Simulation summary

formula  space group  case  theory  remark  nuclear quadrupole coupling constant C<sub>Q</sub> of ⁴⁷Ti [MHz]
rutile TiO2  P42/mnm  Cu on Ti's site, charge -2, spin 1/2, about C2h symmetry, nucleus: Ti with 6 O at 1.85 to 2.12 Å, 3.44 Å from the atom with the most spin, mean of 2 alike  r²SCAN on HSE06 geometries  not checked against measurements  -12.9